antiperovskite La3InN in Pm-3m
functional: DFT-PBEsol
N(E) within ~0.2 eV of EF: 0.521 states/eV per atom